Crystal; Symmetry; Theory; Result
AsGe3P2; #12; r2SCAN+rVV10; "electron effective mass along a direction 17° from the reciprocal axis c* 0.30 m_0; effective mass of electrons along the crystallographic b axis 0.39 m_0; effective electron mass at 17° to the a direction 0.94 m_0"
Br5Cs2FPb2; #38; r2SCAN+rVV10; "effective mass of electrons along the crystallographic c axis 0.14 m_0; electron effective mass along the a axis 1.0 m_0; effective mass of electrons along the crystallographic b axis 2.3 m_0"
MnO4Ta; #12; r2SCAN+U; "effective mass of electrons along the crystallographic b axis 1.3 m_0; effective mass of electrons along the crystallographic c axis 3.0 m_0"
Mn2Na6O15V4; #13; r2SCAN+U; "effective mass of electrons along the crystallographic b axis 9.7 m_0; effective mass of electrons at an angle of 2° to the normal of the (100) plane 18 m_0"